First-principles data

We ran LDA on AuAg2S2 in I4/mmm, No. 139 and found that its electronic DOS in a window of about ±0.4 eV centered on the Fermi energy is 0.221 states/eV per atom.

When the CrTaC2 (110) surface in P4/mmm, No. 123 (8.6 Å thick film) is calculated with r²SCAN (remark: doubtful), the electron work function is 4.06 eV.

We ran HSE06 on a La dopant on a W site (La_W) in WAl12 in Im-3, No. 204 (1/4 substitution) and found that its electronic DOS in a window of about ±0.4 eV centered on the Fermi energy is 0.341 states/eV per atom.

We ran HSE06 on a neutral native O interstitial (O_i) in CdO in P63mc, No. 186 (32-site supercell) and found that its theoretical max. energy gap near E_F is 0.898 eV and its theoretical energy of the lowest unoccupied state relative to the highest occupied state is 0.898 eV. Measurements on undoped CdO (rock-salt, Fm-3m) find a band gap of 0.8 eV (298 K, indirect).

When hexagonal LuH3 is calculated with HSE06, the theoretical energy of the lowest unoccupied state relative to the highest occupied state is 0.032 eV.

When Pb6S5Te in P2/m, No. 10 is calculated with r2SCAN+rVV10 (remark: doubtful), the m_h* (harmonic average over directions) is 0.126 m0.

We ran PBEsol on CoAu5InSn in Pm, No. 6 (remark: doubtful: the cell and its end members may not have kept one structure) and found that its mixing energy relative to CoAu5In2 and CoAu5Sn2 in the Pm structure is 3.232 meV per atom.

We ran LDA on Cd substituting for Zn in HfZnAl2 in P4/mmm (1 in 8) and found that its electronic DOS in a window of about ±0.4 eV centered on the Fermi energy is 0.268 states/eV per atom.

When the Ni2HfSi (001) surface in Pmma, No. 51 (12.1 Å thick film) is calculated with PBEsol, the electronic DOS in a window of about ±0.2 eV centered on the Fermi energy is 0.749 states/eV per atom.

When W2Cr in I4/mmm is calculated with r²SCAN, the lattice parameter a is 3.073 angstrom, the c-axis lattice parameter is 9.193 angstrom, the volumetric mass density is 16.05 g/cc, the average nearest-neighbor distance is 2.633 angstrom and the shortest interatomic distance d_min is 2.633 angstrom.

When Sr2AlGeAs in P21/m, No. 11 is calculated with HISS, the theoretical lowest direct bandgap is 1.214 eV and the m_h* (harmonic average over directions) is 0.226 m0.

We ran r²SCAN on RhAsTe in P213 and found that its heat of formation is -0.56 eV/atom.

We ran PBEsol on the (110) surface of MnFeAs in F-43m (3.8 Å film) (remark: doubtful) and found that its electron work function is 4.41 eV.

We ran MACE-MPA-0 (machine-learned potential) on MgY2Au in P4/mmm, No. 123 and found that its heat of formation is -0.48 eV/atom.

We ran HSE06 on Ta4Co5Sb5 in I-4, No. 82 and found that its theoretical max. energy gap near E_F is 1.522 eV and its theoretical energy of the lowest unoccupied state relative to the highest occupied state is 1.522 eV.

When a sheet of Hf5Se6Te4 in Cm (1 layer) is calculated with LDA, the electron work function is 5.18 eV.

We ran PBEsol on a Fe dopant on a vanadium site (Fe_V) in Sr3HfV2O9 in P-3m1, No. 164 (1/4 substitution) and found that its ΔE_sub is 3.69 eV.

We ran PET-MAD-S 1.6 (machine-learned potential) on neutral Cu on the P site (Cu_P) in MgCuPI in Pmm2, No. 25 (32-atom supercell, elemental reference states) and found that its defect formation enthalpy ΔH_f is 1.57 eV.

When a Pt dopant on an Ir site (Pt_Ir) in TiFeIrIn in F-43m, No. 216 (1/8 substitution) is calculated with PBEsol+DMFT, the long-time d-shell moment in the paramagnet (maximum over sites) is 0.532 μB and the maximum instantaneous local moment of a d shell is 1.810 μB.

We ran TM on LaZnGa3 in I4mm and found that its electronic DOS in a window of about ±0.4 eV centered on the Fermi energy is 0.270 states/eV per atom.

When a Mo dopant on a vanadium site (Mo_V) in Cu3VS4 in I-42m, No. 121 (1/4 substitution) is calculated with LDA (remark: doubtful: it includes the strain energy of another functional's geometry), the ΔE_sub is 1.34 eV.

When the Ni2CuIn2 (10-10) surface in P-3m1, No. 164 (10.7 Å thick film) is calculated with HSE06, the theoretical electronic band gap is 0.00 eV.

When the YTlSeTe (11-20) surface in P-6m2, No. 187 (10.5 Å thick film) is calculated with HSEsol (remark: doubtful: it includes the strain energy of another functional's geometry), the surface energy per unit area is 0.54 J m⁻².

We ran LDA on a sheet of CrPS3Te in C2/m (2 layers) (remark: doubtful) and found that its m_h* (harmonic average over directions) is 2.226 m0.

When Sb substituting for Cr in Cr2Ir in Fd-3m (1 in 16) is calculated with HSE06, the electronic DOS in a window of about ±0.4 eV centered on the Fermi energy is 0.516 states/eV per atom.

We ran PBEsol on Mg5Ga4Al4 in I4/m, No. 87 and found that its electronic DOS in a window of about ±0.4 eV centered on the Fermi energy is 0.370 states/eV per atom, its G_Hill is 24.19 GPa, its Young's modulus (Voigt–Reuss–Hill average) is 63.59 GPa, its stiffness matrix element C11 is 86.01 GPa, its stiffness matrix element C12 is 44.32 GPa and its stiffness matrix element C13 is 36.67 GPa.

We ran HSE06 on WCoPt in Imm2, No. 44 and found that its electronic DOS in a window of about ±0.4 eV centered on the Fermi energy is 0.495 states/eV per atom.

We ran PET-OMAD-S (machine-learned potential) on a Ca dopant on a Sr site (Ca_Sr) (9-fold site) in Sr3Cu2O7 in I4/mmm, No. 139 (1/12 substitution) and found that its ΔE_sub is 0.00 eV.

When HfMoGe in Pnma, No. 62 is calculated with r²SCAN, the electronic DOS in a window of about ±0.4 eV centered on the Fermi energy is 0.415 states/eV per atom.

When a Cu dopant on a Co site (Cu_Co) in CoNi in R-3m, No. 166 (5.56% Cu doping) is calculated with r²SCAN, the lattice parameter a is 2.464 angstrom, the c-axis lattice parameter is 24.25 angstrom, the average distance from the impurity site to the 12 nearest atoms is 2.484 angstrom and the change in cell volume per atom is 0.128 %.

We ran r²SCAN on a neutral Ti-on-Al antisite (next to 6 Al, 3 Nb and 3 Ti) in Ti5NbAl2C4 in P3m1 (48-atom cell) and found that its electronic DOS in a window of about ±0.4 eV centered on the Fermi energy is 0.372 states/eV per atom.

We ran r²SCAN on a Mg dopant on a Tl site (Mg_Tl) in ScTlIn2Cl6 in R3, No. 146 (1/4 substitution) and found that its total magnetic moment per cell is 1 μB and its highest spin moment of any atom is 0.233 μB.